DFT results

anatase TiO2 with 2 Bi for Ti and 1 O vacancy in 12 formula units, lowest arrangement found, stress-free, space group P1 / HSE06 on r2SCAN+rVV10 geometries (remark: not checked against measurements; the anatase cell is partly reconstructed) / calculated band gap: 3.66 eV
Ruddlesden-Popper Ca2HfO4, (001) film at +2% biaxial strain, space group Pbca / HSE06 on r2SCAN+rVV10 geometries (remark: not checked against measurements) / calculated band gap: 5.88 eV